Simulation summary

ωB97X-D3(BJ) gives the product complex of the gas-phase ligand exchange V(N(CH3)2)4 + AlCl3 → V(N(CH3)2)3Cl + Al(N(CH3)2)Cl2 (2S+1 = 2) an entropy at 298 K and 1 bar relative to the separated reactants of -213.2 J/(mol K), a N-Al distance (additional bond between the two reactants) of 1.88 Å, a N-Al Mayer bond order (additional bond between the two reactants) of 0.74, a total Hirshfeld charge on the first reactant's atoms of 0.33 e and a net spin population on the first reactant's atoms of 0.97.

HSE06-D3(BJ)//r2SCAN+rVV10 with a CCSD(T) cluster correction gives the etch step (*O)2SiF2 + H2O(g) → (*O)SiF2(OH) + *OH (H2O breaking the Si-O back bond; once the site has reacted with 1 HF) on (101) α-cristobalite SiO2 bearing 4.9 NH2 groups per nm² (simulation cell of 1.63 nm²) (remark: not checked against measurements; the surface is metastable, as it has a lower form) an adsorption energy before reaction (negative if bound) of -0.43 eV and a reaction energy (from the separated reactants to the product) of 0.16 eV.

HISS gives the vacancy-carbon pair (Vac_O–C_Al) in alpha-aluminum oxide [No. 167] (net magnetization 2 μB (q = -1), 1 μB (q = -2)) (remark: the same atoms are lower as another defect; it has rearranged away from the named sites; such values missed their lab check) an emission width at 0 K (electron capture at charge -1) of 0.92 eV and an emission width at 0 K (hole capture at charge -2) of 0.90 eV.

HSE06 predicts that the hafnium-carbon pair (Hf_Al–C_N) in aluminum nitride (AlN) (charge +1, spin 1/2, about C3v symmetry, nucleus: Al with 4 N at 1.88 to 1.95 Å, 7.05 Å from the atom with the most spin) (remark: the isotropic part lacks core polarization) has a principal ²⁷Al hyperfine value (smallest in size) of 0.06 MHz, a principal ²⁷Al hyperfine value (middle in size) of 0.06 MHz and a principal ²⁷Al hyperfine value (largest in size) of 0.96 MHz.